Simulation summary

We ran SevenNet-l3i5 (machine-learned potential) on Co7Mn (Fm-3m) and found that its shear modulus (Hill average) is 89.14 GPa, its Young's modulus (Hill average) is 223.9 GPa, its elastic constant C11 is 201.4 GPa, its elastic constant C12 is 128.4 GPa, its elastic constant C44 is 159.5 GPa and its Poisson's ratio (Hill average) is 0.256.